[WC] ScPt2Si2 [#139], on the lattice of ScNi2Si2: density of states within about 0.2 eV of the Fermi level = 0.416 states/eV per atom
[MACE-MPA-0 (machine-learned potential)] PdAuNiSn2 [#156], +1% biaxial strain in the (10-10) plane, other dimensions held: energy relative to the unstrained cell = 2.512 meV/atom, mean in-plane stress, positive in tension = 2.063 GPa
[HSE06] InAl2N3 [#119], +3% uniaxial strain along [110], other dimensions held: calculated smallest direct gap = 2.728 eV
[HSE06] K2AgSb [Cmcm]: calculated smallest direct gap = 1.960 eV